{"formula": "galena (PbS)", "sg": "Fm-3m, cubic", "case": "-2% biaxial strain in the (111) plane", "xc": "WC", "calculated band-gap energy [eV]": 0.00, "measured": "unstrained PbS (galena, Fm-3m): band gap 0.4 eV"}
{"formula": "ordered Sr3Mg1.5Zn0.5Cu", "sg": "Cmmm, orthorhombic", "xc": "DFT (r2SCAN)", "average distance d_avg from Cu to the 8 nearest atoms [Å]": 3.296}
{"formula": "SnAsS3", "sg": "R-3, rhombohedral", "xc": "rVV10", "elastic stiffness constant C33 [GPa]": 28.91, "elastic stiffness constant C44 [GPa]": 11.41, "ω_max(Γ) of the simulation cell [cm-1]": 360.6, "isotropic Poisson ratio (VRH)": 0.366}
{"formula": "Zn2Ge", "sg": "Fm-3m", "xc": "DFT-LDA", "elastic stiffness constant C44 [GPa]": 20.09, "isotropic Poisson ratio (VRH)": 0.415, "longitudinal wave speed cL in a polycrystal [km/s]": 3.862, "polycrystalline transverse sound velocity [km/s]": 1.474, "Debye temperature from elastic constants [K]": 193.7}
{"formula": "Ba3In3Ge2SbO14", "sg": "P321, trigonal", "xc": "SevenNet-l3i5+D3(BJ) (machine-learned potential)", "remark": "without LO-TO splitting", "highest Γ-point phonon frequency [cm-1]": 748}
{"formula": "HfSnPt2Se8", "sg": "P2/m, monoclinic", "case": "-2.4% uniaxial strain along [100]", "xc": "MACE-MPA-0+D3(BJ) (machine-learned potential)", "volume [A^3/atom]": 22.9}
{"formula": "MnAu5", "sg": "P-62m", "case": "at 9 GPa", "xc": "hybrid DFT (HSE06)", "average DOS within approximately ±0.2 eV of the Fermi level [states/eV per atom]": 0.262, "electron spin polarization in an energy window around EF [%]": -15.36, "max. atomic spin moment ms [μB]": 4.543}
{"formula": "ScSb3Se6", "sg": "R3m, rhombohedral", "xc": "r2SCAN+D3(BJ)", "a [Å]": 3.979, "unit-cell edge length c [Å]": 57.63, "density [g/cm³]": 5.574, "nearest-neighbor distance averaged over all atoms [Å]": 2.770}
{"formula": "GaAl4As2N3", "sg": "C2, monoclinic", "case": "on the lattice of GaAl4P2N3", "xc": "mTASK", "calculated band-gap energy [eV]": 1.85}
{"formula": "CuIr3", "sg": "Cmmm, orthorhombic", "case": "-2.4% uniaxial strain along [100]", "xc": "DFT (PBEsol)", "lowest optical phonon frequency at Γ (imaginary shown as negative) [cm-1]": 68.72}
{"formula": "ordered LiPbP0.5Sb0.5", "sg": "R3m, rhombohedral", "xc": "AM05", "volume [A^3/atom]": 27.2}
{"formula": "InBiSe2", "sg": "R3m, rhombohedral", "xc": "r2SCAN+SOC", "volume [A^3/atom]": 29.9}
{"formula": "L12 TiAl3", "case": "+0.5% uniaxial strain along [110]", "xc": "MEAM (force field)", "lowest optical phonon frequency at Γ (imaginary shown as negative) [cm-1]": 221.2}
{"formula": "ordered CsFe2Se1.5S0.5", "sg": "Amm2, orthorhombic", "xc": "GAM", "formation enthalpy [eV atom⁻¹]": 0.00}
{"formula": "ordered AlAs0.8Sb0.2", "sg": "I-4, tetragonal", "xc": "DFT (PBEsol)", "calculated Eg^dir [eV]": 1.647}
{"formula": "LaCo2Sb2", "sg": "Fmmm", "xc": "hybrid DFT (HSE06)", "remark": "doubtful: it relaxed to a cell whose proportions differ from the given one's by over 8%", "magnetic moment [μ_B/atom]": 0.77}
{"formula": "CaMg2NSb", "sg": "P4/mmm", "xc": "hybrid DFT (HSE06)", "calculated Eg^dir [eV]": 0.675, "median optical excitation energy [eV]": 4.173}
{"formula": "Cs2NaRhCl6", "sg": "Fm-3m, cubic", "xc": "DFT (r2SCAN)", "effective mass of electrons [mₑ]": 0.81}
{"formula": "ordered CuBr0.5I0.5", "sg": "P4_2cm, tetragonal", "xc": "PBEsol+D3(BJ)", "lowest optical phonon frequency at Γ (imaginary shown as negative) [cm-1]": -58.39}
{"formula": "ordered SrRu2GeAs0.5P0.5", "sg": "Amm2, orthorhombic", "case": "+2% biaxial strain in the (100) plane", "xc": "MACE-MPA-0 (machine-learned potential)", "volume [A^3/atom]": 20.1}
{"formula": "Fe2P2O7", "sg": "C2/m", "xc": "r2SCANh", "remark": "doubtful: the run may have ended in a false, metastable or unconverged electronic or spin state", "calculated band-gap energy [eV]": 0.91}
{"formula": "ordered Sc2Al0.5Ga0.5N", "sg": "P-6m2, hexagonal", "case": "on the lattice of Sc4InGaN2", "xc": "DFT (PBEsol)", "remark": "doubtful", "c-axis electron-phonon resistivity at 300 K [μΩ cm]": 189.0}
{"formula": "Sr2Ag2SeTeF2", "sg": "P4mm, tetragonal", "xc": "PET-MAD-S 1.6 (machine-learned potential)", "elastic stiffness constant C44 [GPa]": 29.64, "isotropic Poisson ratio (VRH)": 0.306, "longitudinal wave speed cL in a polycrystal [km/s]": 3.784, "polycrystalline transverse sound velocity [km/s]": 1.999, "Debye temperature from elastic constants [K]": 239.1}
{"formula": "AgHg2GaTe4", "sg": "I-42m, tetragonal", "case": "-1.2% biaxial strain in the (001) plane", "xc": "hybrid DFT (HSE06)", "calculated band-gap energy [eV]": 0.56}
{"formula": "CdSnSe", "sg": "P3m1, trigonal", "xc": "DFT (r2SCAN)", "average DOS within approximately ±0.4 eV of the Fermi level [states/eV per atom]": 0.326, "ω_max(Γ) of the simulation cell [cm-1]": 138.8}
{"formula": "Zr2PtPdAl2", "sg": "P-6m2", "xc": "DFT-LDA", "remark": "doubtful: it includes the strain energy of another functional's geometry", "formation enthalpy [eV atom⁻¹]": -0.88}
{"formula": "ordered Ta1.5Nb0.5Co", "sg": "Fmm2, orthorhombic", "xc": "hybrid DFT (HSE06)", "volume [A^3/atom]": 15.2}
{"formula": "AgCuSc2Se4", "sg": "I-4, tetragonal", "case": "at 4 GPa", "xc": "hybrid DFT (HSE06)", "calculated Eg^dir [eV]": 2.599}
{"formula": "ordered CsAlSe0.5S1.5", "sg": "Pm, monoclinic", "xc": "vdW-DF-cx", "remark": "doubtful: it includes the strain energy of another functional's geometry", "mixing energy relative to CsAlS2 and CsAlSe2 in the Ama2 structure [meV atom⁻¹]": -4.202}
{"formula": "ordered AgScS1.5Se0.5", "sg": "C2, monoclinic", "case": "+2% biaxial strain in the (001) plane, other dimensions held", "xc": "DFT (r2SCAN)", "lowest optical phonon frequency at Γ (imaginary shown as negative) [cm-1]": 34.22, "direction-averaged optical dielectric constant": 5.877, "long-wavelength index of refraction (isotropic average)": 2.424}
{"formula": "HfVTi2N4", "sg": "Cmmm, orthorhombic", "xc": "DFT (PBEsol)", "bulk modulus K [GPa]": 297}
{"formula": "ZrTa2NbB4", "sg": "Pmm2", "xc": "HISS+SOC", "calculated band-gap energy [eV]": 0.00}